Compound, Symmetry, System, Functional, Remark, Energy of formation [eV]
monoclinic GaIn2As3, "P21, #4", "neutral native As interstitial, 24-atom cell, from the pure elements", LDA, doubtful: it includes the strain energy of another functional's geometry, 2.0
quadruple perovskite Mn4Cu3CaO12, "Im-3, #204", "neutral Ca antisite on the Cu site, 40-atom cell, from the pure elements", PBEsol, doubtful, -4.1